r²SCAN run on rock-salt PbTe(210) surface finished: specific surface energy = 0.3 J/m^2
r²SCAN run on PdSi29N40(100) surface (P1, triclinic) finished: specific surface energy = 2.3 J/m^2
r²SCAN run on Au2Ga2Sn (P63/mmc), (20-21) surface finished: specific surface energy = 0.8 J/m^2
GGA-PBEsol run on W7Mo (R-3m), (11-20) surface finished: specific surface energy = 3.5 J/m^2
r²SCAN run on Th4Ge3N2(10-1) surface (C2/m, monoclinic) finished: specific surface energy = 1.1 J/m^2
r²SCAN run on Mn4Co11Ge5(301) surface (I4/m, tetragonal) finished: specific surface energy = 2.3 J/m^2
r²SCAN run on LaPdSb2(001) surface (P4/nmm, tetragonal) finished: specific surface energy = 0.9 J/m^2
r²SCAN run on CuAl5Se8(310) surface (F-43m, cubic) (remark: perhaps lowered by a distortion) finished: specific surface energy = 0.5 J/m^2
r²SCAN run on NdZnPO(10-14) surface (R-3m, rhombohedral) finished: specific surface energy = 0.7 J/m^2
r²SCAN run on Zr3Nb2Ga3(10-12) surface (P63/mcm, hexagonal) finished: specific surface energy = 2.1 J/m^2
r2SCAN+rVV10 run on Hg2InBi5(11-1) surface (Cm, monoclinic) (remark: perhaps lowered by a distortion) finished: specific surface energy = 0.4 J/m^2
GGA-PBEsol run on Ta5Ru6Rh(011) surface (Immm, orthorhombic) finished: specific surface energy = 3.0 J/m^2